Simulation summary

Heusler SnTiRh<sub>2</sub> by r2SCAN => calculated bandgap energy 0.0 eV
TiTl<sub>4</sub>O<sub>4</sub> in I-4 by HSE06 => calculated bandgap energy 2.7 eV
tetragonal TlSe by HSEsol => calculated bandgap energy 0.5 eV; vs expt.: band gap 0.74 eV (298 K)
K3VS4 in Cmc21 by HSE06 => calculated bandgap energy 2.5 eV
MoNbF<sub>6</sub> in P4/mmm by r2SCAN+U => calculated bandgap energy 0.0 eV
CsF<sub>2</sub> in I4/mmm by HSE06 => calculated bandgap energy 2.8 eV
VO in Pbcm by r2SCAN+U => calculated bandgap energy 1.0 eV
AgLuSe<sub>2</sub> in P-3m1 by HSE06 => calculated bandgap energy 2.0 eV
ScYLi<sub>2</sub>O<sub>4</sub> in P2/c by HSE06 => calculated bandgap energy 5.8 eV
MgNaKO<sub>2</sub> in C2/c by r2SCAN => calculated bandgap energy 3.4 eV
Ti<sub>2</sub>SrO<sub>2</sub>F<sub>4</sub> in I4/mmm by r2SCAN => calculated bandgap energy 0.0 eV
KIO<sub>4</sub> in P2/c by HSE06 => calculated bandgap energy 3.4 eV